| crystal | case | method | remark | total spin moment per impurity [μ_B] | on-site magnetic moment of fluorine [μ_B] | spin magnetic moment on the atoms coordinating F [μ_B] |
|---|---|---|---|---|---|---|
| 2H-WS$_2$ (P63/mmc) with 6.25% of the S atoms replaced by F (2.3×10²¹ cm⁻³) | bulk layered crystal, periodic neutral dopants, undoped r2SCAN+rVV10 lattice, site symmetry m, no SOC | HSE06 on r²SCAN+rVV10 geometries | not checked against measurements; another form is close in energy, and other methods may prefer it | 1 | 0.05 | 0.80 |